Calculated properties

compound & symmetry & method & result \\
\hline
YCuTe$_{2}$ & P2/m, no. 10 & r²SCAN+rVV10 & mean net atomic charge of Y from Bader analysis 1.82 e; mean net atomic charge of Cu from Bader analysis 0.20 e; mean net atomic charge of Te from Bader analysis -1.01 e \\
AuBiAs$_{2}$ & C2/m, no. 12 & r2SCAN meta-GGA & bare conduction-electron plasma energy E$_{p}$ 6.22 eV; smallest principal Drude plasma energy ħω_p 5.52 eV; lowest plasmon energy 16.68 eV; −ε$_{1}$/ε$_{2}$ at 633 nm 0.25; percentage of solar radiation absorbed by an opaque slab 37 %; T$_{lum}$ (film thickness 10 nm) 24 % \\